First-principles data

At the HSE06 level, Pb6Mg2TeSSe6 in I4mm shows a computed band gap of 0.61 eV.
According to SCAN, Al4B3As7 in Imm2, #44 (remark: doubtful) has an electron effective mass of 0.30 electron masses.
At the PET-OMAD-S (machine-learned potential) level, Cd6LaSc in P4/mmm, #123 ((001)-plane biaxial strain: -0.8%) shows an energy relative to the unstrained cell of 0.430 meV/atom and a mean in-plane stress, positive in tension of -0.375 GPa.
According to SevenNet-0 (machine-learned potential), NaAg3HfTe4 in P-43m, #215 has a volume of 33.3 Å³ per atom.